According to HSE06, CuAlTi$_2$ (#123) (remark: doubtful: the cell is unstable against strain in DFT) has an elastic stiffness coefficient c$_{11}$ of 149.0 GPa, an elastic stiffness coefficient c$_{12}$ of 93.36 GPa, an elastic stiffness coefficient c$_{13}$ of 115.8 GPa, an elastic stiffness coefficient c$_{33}$ of 156.3 GPa and an elastic stiffness coefficient c$_{44}$ of 87.19 GPa.